Q: What does PET-OMat-S (machine-learned potential) give for SrErIr4 (space group F-43m)?
A: The compression modulus is 171 GPa.

Q: What does GGA-PBEsol give for NbPdAl (space group P6_3/mmc)?
A: The compression modulus is 176 GPa.

Q: What does GGA-PBEsol give for Mn3PtC (space group P-4m2)?
A: The compression modulus is 184 GPa.

Q: What does GGA-PBEsol give for Ba4Pd2CuAuP4 (space group Imm2)?
A: The compression modulus is 72 GPa.